Calculated properties

Compound, System, Functional, Remark, "H binding energy, EF at the top of the Si valence band, reference interstitial H 6.9 Å into amorphous HfO2, positive when bound [eV]"
an O vacancy with added H near the interface of HfO2 on Si(001), "2.7 Å into the amorphous HfO2 from interface 1, the upper (001) face of Si against HfO2", HSE, one site in one model; a nearby site is lower; a lower state of another sort isn't counted; a lower structure may be missing; the passivant doesn't stay bonded at the defect; includes a wider rearrangement of the stack; its depth differs with its charge; not checked against measurements, -0.13